Crystal  System  Theory  Remark  Atomic s spin population ρs in the PAW sphere [electrons]  p-electron spin moment of the atom within its PAW sphere [electrons]
amorphous InGaZnO4 of low density (4.75 g/cm³)  O atom (neighbours Ga at 1.85 Å (which has 4 O), In at 2.20 Å (4 O), In at 2.22 Å (5 O), In at 2.32 Å (4 O); 2.76 Å from the defect) at an O vacancy holding one H (charge 0; as H on metal; the missing O was bonded to 1 In, 1 Ga and 1 Zn; nearest metals In at 1.7 Å, Zn at 2.2 Å, Zn at 3.2 Å, In at 3.4 Å and Ga at 3.4 Å)  LAK on r2SCAN geometries  a learned potential made the glass; this form is never the stable one in HSE06  0.006  0.045